{"compound": "YAg2Si2", "space_group": "I4/mmm", "system": "neutral N interstitial, 25-atom cell, from the pure elements", "method": "PET-OMat-S (machine-learned potential)", "energy of formation [eV]": 0.34}
{"compound": "Ca3 Cd1 O5 Sr1", "space_group": "No. 8", "method": "r2SCAN", "electron effective mass m* [mₑ]": 0.43}